Computed values

Within LDA, TaTe2 in Cm is found to have a D(E) averaged from about 0.4 eV below to about 0.4 eV above EF of 0.634 states/eV per atom. SnZrS3Te in P3m1 was studied in OFR2, where its D(E) averaged from about 0.4 eV below to about 0.4 eV above EF equals 0.149 states/eV per atom. Within PBEsol, Pb at the Mo position in Mo2NbTi in P4/mmm (1 of 16 replaced) is found to have a D(E) averaged from about 0.4 eV below to about 0.4 eV above EF of 1.030 states/eV per atom. A neutral O vacancy (site 2 of 5) in WY3O7 in C2221 (44-atom host supercell) was studied in WC, where its D(E) averaged from about 0.4 eV below to about 0.4 eV above EF equals 0.049 states/eV per atom. Pb at the Ga position (site 1 of 2) in Ga6ScMg in P4/mmm (1 of 24 replaced) was studied in r²SCAN, where its D(E) averaged from about 0.4 eV below to about 0.4 eV above EF equals 0.381 states/eV per atom. Within TASK, a neutral N vacancy (site 1 of 3) in Al2In2N3P in Pm (32-atom host supercell) is found to have a D(E) averaged from about 0.4 eV below to about 0.4 eV above EF of 0.101 states/eV per atom. Within optB88-vdW, a neutral Zn vacancy (site 1 of 3) in Zn4AgLa2Ge3 in P-4m2 (30-atom host supercell) is found to have a D(E) averaged from about 0.4 eV below to about 0.4 eV above EF of 0.347 states/eV per atom. A neutral Nb vacancy (site 3 of 5) in ZnWNb14 in P4/mmm (32-atom host supercell) was studied in PBEsol, where its D(E) averaged from about 0.4 eV below to about 0.4 eV above EF equals 1.027 states/eV per atom. Ru at the Co position in CoFe3Mn2 in P3m1 (1 of 6 replaced) was studied in HISS, where its D(E) averaged from about 0.4 eV below to about 0.4 eV above EF equals 0.227 states/eV per atom, its degree of spin polarisation around EF equals -13.89 %, its total magnetic moment per cell equals 101.9 Bohr magnetons and its largest local spin magnetic moment μ_spin equals 3.717 Bohr magnetons. Ir2Rb3CsCl2Br10 in Pmm2 was studied in r²SCAN, where its D(E) averaged from about 0.4 eV below to about 0.4 eV above EF equals 0.535 states/eV per atom, its degree of spin polarisation around EF equals -53.33 %, its largest local spin magnetic moment μ_spin equals 0.619 Bohr magnetons and its ΔE_mix vs. I4mm Cs2IrClBr5 and I4mm Rb2IrClBr5 equals 0.379 meV/atom. Within PBEsol, Ag2V3SbS6 in P-62m is found to have a D(E) averaged from about 0.4 eV below to about 0.4 eV above EF of 0.502 states/eV per atom. Within PBEsol, a neutral interstitial H atom in Ga2ZnLa2 in C2/m (30-atom host supercell) is found to have a D(E) averaged from about 0.4 eV below to about 0.4 eV above EF of 0.657 states/eV per atom. Bi at the Se position (site 7 of 7) in Sn3TaSSe7 in Pm (doped with 7.14% bismuth) was studied in optB88-vdW, where its D(E) averaged from about 0.4 eV below to about 0.4 eV above EF equals 0.225 states/eV per atom. Ag4LaMg2Ca in R-3m was studied in HSE06, where its D(E) averaged from about 0.4 eV below to about 0.4 eV above EF equals 0.481 states/eV per atom. Within HSE06, HfMgAs in Fmmm is found to have a D(E) averaged from about 0.4 eV below to about 0.4 eV above EF of 0.346 states/eV per atom. AlZn4Au3Y2 in C222 was studied in r2SCAN+rVV10, where its D(E) averaged from about 0.4 eV below to about 0.4 eV above EF equals 0.435 states/eV per atom. Within BEEF-vdW, a neutral Ag-on-Sc antisite in Sc2NiAg in P4/mmm (32-atom cell) is found to have a D(E) averaged from about 0.4 eV below to about 0.4 eV above EF of 0.771 states/eV per atom. A neutral Ag-on-Pd antisite in ZnAgPd2 in P4/mmm (32-atom host supercell) was studied in r²SCAN, where its D(E) averaged from about 0.4 eV below to about 0.4 eV above EF equals 0.237 states/eV per atom. Au at the Pd position in Sn4PdPtCa2 in Amm2 (1 of 4 replaced) was studied in r²SCAN, where its D(E) averaged from about 0.4 eV below to about 0.4 eV above EF equals 0.311 states/eV per atom. ordered TaSe0.75S1.25 in Cm was studied in SCAN+rVV10, where its D(E) averaged from about 0.4 eV below to about 0.4 eV above EF equals 0.432 states/eV per atom and its ΔE_mix vs. R-3m TaSe2 and R-3m TaS2 equals 0.003 meV/atom. Within r2SCAN+SOC, BiSn3Ag4Ba2 in P-4m2 is found to have a D(E) averaged from about 0.4 eV below to about 0.4 eV above EF of 0.441 states/eV per atom. Within HSE06, Cu substituting for Pt in Rh7Pt in Fm-3m (1 in 4) is found to have a D(E) averaged from about 0.4 eV below to about 0.4 eV above EF of 0.919 states/eV per atom. Within r2SCAN+D3(BJ), a neutral Zn-on-Sc antisite in MgSc2Zn in P4/mmm (32-atom cell) is found to have a D(E) averaged from about 0.4 eV below to about 0.4 eV above EF of 0.825 states/eV per atom. O at the N position (site 3 of 6) in Nb4Ta3CN6 in I4mm (doped with 16.7% oxygen) was studied in LDA, where its D(E) averaged from about 0.4 eV below to about 0.4 eV above EF equals 0.392 states/eV per atom.